Simulation summary

HSE run on diamond-cubic Ge in Fd-3m, N_Ge–In_Ge center, total magnetization (μB): 0 for q = 0, 1 for q = -1 (remark: depends on the cell's size; such energies were too low in their lab check) finished: vertical emission energy if radiative (electron capture at charge 0) = 0.09 eV, vertical photoionization energy (electron release from charge -1) = 0.15 eV, vertical emission energy if radiative (hole capture at charge -1) = 0.64 eV, vertical photoionization energy (hole release from charge 0) = 0.70 eV
harmonic transition-state theory on r²SCAN+rVV10//rev-vdW-DF2 run on reaction MoCl₄* + Si* → MoCl₃* + SiCl* on Mo/Si-terminated tetragonal MoSi₂(110) (remark: the same calculation in rev-vdW-DF2 missed its lab check on barriers) finished: log10 of the forward rate constant in s⁻¹ (200 °C, per site at unit coverages) = 0.0, log10 of the forward rate constant in s⁻¹ (300 °C, per site at unit coverages) = 2.4, log10 of the forward rate constant in s⁻¹ (400 °C, per site at unit coverages) = 4.0, log10 of the backward rate constant in s⁻¹ (300 °C, per site at unit coverages) = 7.0
r²SCAN run on zinc-blende GaAs in F-43m, Ga on As's site next to interstitial H, charge -1 finished: Bader charge of As (one atom 3.9 Å from the defect's centre) = -0.66 e, Bader charge of Ga (mean over 2 atoms 4.2 Å from the defect's centre) = 0.67 e, Bader charge of As (one atom 4.3 Å from the defect's centre) = -0.67 e, Bader charge of As (mean over 2 atoms 4.5 Å from the defect's centre) = -0.67 e
HSE run on m-ZrO₂, Oᵢ–Cl_O center, charge -2, spin 1/2, on the O site with 3 Zr at a mean 2.09 Å, about C1 symmetry, nucleus: Zr with 7 O at 2.05 to 2.21 Å, 3.38 Å from the atom with the most spin (remark: hardly checked against measurements for such a metal; much of the isotropic part may be the PAW potential's error; the isotropic part is numerically unsure by about 3 MHz; the orbital term is left out, and may be large; the isotropic part lacks core polarization) finished: isotropic ⁹¹Zr hyperfine coupling a = -5.72 MHz
r²SCAN run on MoC in P-6m2, point defect Si_Mo, rich limits from the elemental reference phases or the onset of spontaneous vacancy formation, neglecting secondary compound phases (remark: not checked against measurements) finished: solution energy (Mo-rich, Si from bulk Si) = 4.13 eV, solution energy (C-rich, Si from bulk Si) = 3.70 eV
r²SCAN run on Ti₂N in P4₂/mnm, V_N–Ar complex, 6-fold Ti-coordinated Ar, E_f(V_N) included, relative to Ar(g) and removed N in its elemental phase (remark: not checked against measurements) finished: solution energy (without zero-point energy) = 11.47 eV, solution energy (with zero-point energy) = 11.52 eV
optB86b-vdW on r²SCAN geometries run on MoP in P-6m2, Li impurity, rich limits from the elemental reference phases or the onset of spontaneous vacancy formation, neglecting secondary compound phases (remark: the same calculation in r2SCAN missed its lab check; this route is in doubt) finished: equilibrium activation energy of diffusion by Mo vacancies, from its most stable site (Mo-rich) = 6.02 eV, equilibrium activation energy of diffusion by Mo vacancies, from its most stable site (P-rich) = 4.64 eV
r²SCAN run on polar orthorhombic (Pca21) ZrO2 with Al on 12.5% of the cation sites and compensating vacancies on 3.12% of the O sites, with the dopants clustered on neighbouring sites, stress-free, Zr28Al4O62 cell, single domain, axis 1 the long one and 3 along the polarization as counted from fluorite (remark: not checked against measurements) finished: elastic constant C11 = 272 GPa, elastic constant C22 = 346 GPa, elastic constant C33 = 356 GPa, elastic constant C23 = 104 GPa, elastic constant C13 = 73 GPa, elastic constant C12 = 105 GPa